DFT results

With HSE06 on r²SCAN geometries, we obtain for an In atom (bonded to 6 O at 2.04 to 2.37 Å) in a-InGaZnO4 (cooling rate 3 K/ps) (sample 1, generated by quenching, no defect introduced) (remark: such values missed their lab check, which had only other elements; a learned potential made the glass; the sign means little, as η is near 1) a QCC C_Q for In-115 of 171 MHz.